B$_{2}$P$_{2}$O$_{7}$F$_{2}$ [C2] / GW (G₀W₀@r2SCAN) / computed energy gap 11.46 eV
Li$_{2}$PdC$_{2}$ [P$\bar{3}$m1] / DFT-HSE06 / computed energy gap 0.50 eV